Compound  Space group  Functional  Permittivity at 633 nm (ε1)  Permittivity at 633 nm (ε2)
tetragonal intermetallic BaPt3In4  P4/mmm, #123  r2SCAN  -7.0  10
cubic intermetallic La7Bi  Fm-3m, #225  r2SCAN  -13  18